Calculated properties

| Crystal | Case | Theory | Remark | Energy of the activated complex relative to the free gas and the bare glass [eV] | Activation barrier ΔE‡ referenced to the molecule's most stable precursor state at the bond [eV] |
|---|---|---|---|---|---|
| amorphous SiO2 | reaction Si-O + HCl → Si-Cl + H-O of one molecule with one Si-O bond, at one 1.61 Å bond picked as typical, with the attacked Si bonded to 4 O, and the leaving O to 2 Si at an angle of 158° to the bond | rev-vdW-DF2 on r2SCAN+rVV10 geometries | barely checked against measurements; a learned potential made the glass; probably about 0.2 eV too low, to judge by coupled cluster on molecules | 1.47 | 1.31 |